scandium niobium germanide (Sc2Nb3Ge3) (space group No. 38) was studied in r2SCAN meta-GGA, where its elastic shear modulus equals 81.0 GPa, its Young's modulus of elasticity equals 204 GPa, its Poisson's ratio ν equals 0.26, its density equals 6.77 g/cm3, its bulk modulus under hydrostatic loading equals 140 GPa and its universal anisotropy index A^U equals 0.25.
Within r2SCAN meta-GGA, SrCa4Au2 (space group P21/m) is found to have a ΔE_f of -0.51 eV atom⁻¹.
Within r2SCAN meta-GGA, the Fe-Rh-Pt compound FeRh6Pt2 (space group No. 136) is found to have a DOS at the Fermi level (SOC included) of 1.19 per eV per atom and a cohesive energy including spin-orbit coupling of 5.24 eV atom⁻¹.
Within r2SCAN+U, orthorhombic Pr2NiO4 (space group No. 64) is found to have a max. spin moment in a sphere (excl. 4f moments) of 1.61 μB, an average spin splitting in the highest 1 eV of occupied states of 0.015 eV, an average spin splitting in the lowest 1 eV of unoccupied states of 0.024 eV and an energy of the lowest competing magnetic order relative to the lowest altermagnetic order of -0.1 meV per magnetic atom.
scandium manganese ruthenium boride (Sc2MnRu5B2) (space group No. 127) was studied in r2SCAN meta-GGA, where its electric field gradient V_zz at Sc equals 2.39 ×10²¹ V/m², its electric field gradient asymmetry η at the scandium nucleus equals 0.93, its magnitude of the Sc quadrupole coupling constant equals 12.7 MHz, its highest pure quadrupole resonance frequency of scandium equals 2.47 MHz, its electric field gradient V_zz at Mn equals -2.33 ×10²¹ V/m² and its electric field gradient asymmetry η at the manganese nucleus equals 0.00.
Within r2SCAN meta-GGA, the Y-Sc-Pd-Al compound YSc2Pd4Al (space group No. 166) is found to have a ⟨V_Bader⟩(Y) of 15.5 Å³, a ⟨V_Bader⟩(Sc) of 10.8 Å³, a ⟨V_Bader⟩(Pd) of 24.6 Å³ and a ⟨V_Bader⟩(Al) of 9.1 Å³.
Within r2SCAN meta-GGA, the Sr-Sc-In compound Sr4ScIn5 (space group No. 123) is found to have an energy width ΔE of the hyperbolic window of 0.00 eV and an average interband ε₂ between 800 and 2500 nm of 25.
Within r2SCAN meta-GGA, lanthanum scandium phosphide (LaScP) (space group No. 129) is found to have a saturation magnetization of 0.16 T and a DOS spin polarization at E_F of 51 %.
calcium manganese nitride (Ca8Mn3N8) (space group No. 12) was studied in r2SCAN meta-GGA, where its saturation magnetization equals 0.038 T and its DOS spin polarization at E_F equals -99 %.
strontium zinc tantalum oxide (Sr3ZnTa2O9) (space group No. 164) was studied in r2SCAN meta-GGA, where its magnitude of the Ta quadrupole coupling constant equals 221 MHz and its highest pure quadrupole resonance frequency of tantalum equals 47.3 MHz.
the Ca-Zr-Pd compound Ca3ZrPd4 (space group No. 123) was studied in r2SCAN meta-GGA, where its unscreened plasma frequency equals 3.92 eV, its rms electron group velocity at E_F equals 5.30 ×10⁵ m/s, its interconnect figure of merit ρλ equals 18.2 ×10⁻¹⁶ Ω m², its lowest plasma frequency ω_p equals 2.61 eV, its largest principal plasma frequency equals 4.43 eV and its ρλ along the most favorable axis equals 14.8 ×10⁻¹⁶ Ω m².
the Ba-Ag-In compound Ba3Ag3In (space group No. 63) was studied in r2SCAN meta-GGA, where its per-atom electron population of the occupied Ba(5p) states equals 6.0, its occupied Ba 5p band centre relative to E_F equals -14.28 eV, its per-atom electron population of the occupied Ag(4d) states equals 9.9, its occupied Ag 4d band centre relative to E_F equals -4.89 eV, its per-atom electron population of the occupied In(5s) states equals 1.6 and its occupied In 5s band centre relative to E_F equals -5.18 eV.
Within r2SCAN meta-GGA, the Zr-Ti-Ni compound ZrTiNi4 (space group No. 216) is found to have an electric field gradient V_zz at Zr of 0.00 ×10²¹ V/m², an electric field gradient V_zz at Ti of 0.00 ×10²¹ V/m², an electric field gradient V_zz at Ni of -2.28 ×10²¹ V/m², an electric field gradient asymmetry η at the nickel nucleus of 0.00, a magnitude of the Ni quadrupole coupling constant of 8.92 MHz and a highest pure quadrupole resonance frequency of nickel of 4.46 MHz.
Within r2SCAN meta-GGA, Sc3NiRu2Ga3 (space group P-62m) is found to have a resistivity × MFP, worst axis of 19.5 ×10⁻¹⁶ Ω m².
barium lanthanum vanadium oxide (Ba2LaVO6) (space group No. 225) was studied in r2SCAN meta-GGA, where its calculated E_gap equals 1.88 eV.
palladium ruthenium oxide (PdRuO4) (space group No. 14) was studied in r2SCAN meta-GGA, where its electron effective mass m* equals 2.00 m_e.
the Mg-V-Co-Ru compound MgVCoRu (space group No. 216) was studied in r2SCAN meta-GGA, where its unscreened plasma frequency equals 1.93 eV, its rms electron group velocity at E_F equals 3.24 ×10⁵ m/s and its interconnect figure of merit ρλ equals 44.1 ×10⁻¹⁶ Ω m².
iridium indium boride (Ir2InB2) (space group No. 70) was studied in r2SCAN meta-GGA, where its mean Bader effective charge Q_B of Ir equals -0.79 e, its mean Bader effective charge Q_B of In equals 1.05 e and its mean Bader effective charge Q_B of B equals 0.27 e.
Within r2SCAN+U, Ni2Mn3Nb(PO4)6 (space group No. 1) is found to have a per-atom electron population of the occupied Ni(3d) states of 8.2, an occupied Ni 3d band center relative to the valence band maximum of -3.92 eV, a per-atom electron population of the occupied Mn(3d) states of 4.8, an occupied Mn 3d band center relative to the valence band maximum of -3.86 eV, a per-atom electron population of the occupied Nb(4d) states of 2.5 and an occupied Nb 4d band center relative to the valence band maximum of -5.98 eV.
Within r2SCAN meta-GGA, LiPtF6 (space group R-3) is found to have an on-site magnetic moment m_Pt of 0.37 μB and an on-site magnetic moment m_F of 0.08 μB.
ZrNb3(PO4)6 (space group No. 146) was studied in HSE06 hybrid DFT, where its maximum magnitude of the atomic-sphere moment μ(Nb) equals 0.48 μB.
Within r2SCAN meta-GGA, the Y-Zr-Ru compound YZrRu4 (space group No. 216) (remark: metallic, and in good metals electrons carry most of the heat) is found to have a bulk modulus divided by modulus of rigidity of 3.86, a longitudinal sound velocity of 5.38 km/s, a shear sound velocity of 2.36 km/s, an average sound speed v_avg of 2.67 km/s, a θ_Debye of 309 K and a minimum lattice thermal conductivity of 0.85 W m⁻¹ K⁻¹.
MgCrSi2O6 (space group P21/c) was studied in r2SCAN+U, where its minimum Si–O interatomic distance equals 1.58 Å, its minimum Mg–O interatomic distance equals 1.96 Å and its minimum Cr–O interatomic distance equals 2.04 Å.
Within r2SCAN meta-GGA, barium scandium oxide (Ba2Sc2O5) (space group No. 55) is found to have an energy spacing of the two uppermost valence bands of 0.00 eV.